Calculated properties

compound, space group, system, functional, remark, result
Al-for-Zr substitution at the (100)-plane 180° ferroelectric domain wall in o-phase (Pca2_1) ZrO2, -, "tetragonal order parameter of equal sign on both sides, polar layers in registry, charge q = -1, defect at (0, 0, 0) referred to the nonpolar parent cell, 51 Å² of wall per defect", r²SCAN+rVV10, "not checked against measurements; the fixed cell favours places midway through a step; the wall is held partway through a step, so it depends on the defects' spacing; uncorrected for its images' field, which can attract the wall", "defect binding energy at the domain wall, where positive values favor binding 0.163 eV"
a-InGaO (In:Ga = 1:5), -, "Ga atom (bonded to 4 O; to 5 O without the defect; 2.16 Å from the defect) at an O vacancy (charge 0; the missing O was bonded to 2 In and 2 Ga; nearest metals Ga at 1.0 Å, Ga at 2.2 Å, In at 2.2 Å, In at 2.8 Å and Ga at 3.2 Å)", r²SCAN, not checked against measurements; a learned potential made the glass; with the core hole its sign may differ, Ga 1s XPS binding energy shift (initial-state approximation) referenced to the mean of all Ga sites in the defect-free film 0.71 eV; defect-induced initial-state shift in the Ga 1s binding energy of the same atom 0.45 eV
interstitial F atom in the vicinity of the a-Al2O3/a-InGaZn4O7 interface, -, "in InGaZn4O7 (amorphous), d = 7.0 Å from interface 1, bonded neighbours 1 In + 1 Zn and 1 In + 1 Zn in charge states +1 and -1, respectively", HISS, one site in one model; a metastable level in HSE06; the same calculation in HSE06 missed its lab check, "Et − Ev (0/-1), a-InGaZn4O7 1.30 eV"
gaseous AlH3(OMe2), -, name: (dimethyl ether)trihydridoaluminium, binary-encounter-Bethe (BEB) theory on Hartree-Fock orbitals with an ωB97M-V threshold, this method missed its lab check, maximum total EI cross section 11.4 Å²
TaSi2, P6222, "free-standing 0.66 nm thick (0001) film, 3 atomic layers, 300 K, current along [11-20]", r²SCAN, not checked against measurements, ballistic conductance per width G/W at -0.2 eV relative to the Fermi level 7.19 G₀/nm; ballistic conductance per width G/W at -0.1 eV relative to the Fermi level 7.25 G₀/nm; ballistic conductance per width G/W at +0.1 eV relative to the Fermi level 5.43 G₀/nm; ballistic conductance per width G/W at +0.2 eV relative to the Fermi level 5.14 G₀/nm
single H-for-Ti substitution 4.2 Å deep in the Si-terminated C49-TiSi2(021) slab, -, "axes a < c < b, H sits at the side of the vacancy, whose formation is included", rev-vdW-DF2, this method missed its lab check on pure metals; the real surface would probably be partly covered by its own adatoms, substitutional formation energy of H on the Ti site relative to ½ H2(g) and bulk Ti 3.80 eV; ΔE_seg (this site minus the equivalent site at 4.5 Å depth) 0.12 eV
α-cristobalite SiO2(101) with 4.9 single silanols per nm², -, "band of the rock of CH3 bonded to C (mixed with the rock of CH2 bonded to C and N; the 2nd highest in wavenumber of 3 such; one mode per cell) at the reacting site after the step O-H* + SiMe3(NEt2) → O-SiMe2(NEt2)* + CH4, 1.6 nm² cell", r²SCAN+rVV10, not checked against measurements; the product may have lower forms, IR intensity per cell with the field normal to the surface 1.9 km/mol
inward diffusion of P at the Si-terminated ZrSi2(021) surface, -, "axes c < a < b, 1.6 P atoms/nm², from its most stable site on the surface to that up to 2.58 Å deep", rev-vdW-DF2, not checked against measurements; the saddle leads to a state with a displaced host atom, overall energy barrier without zero-point correction 3.91 eV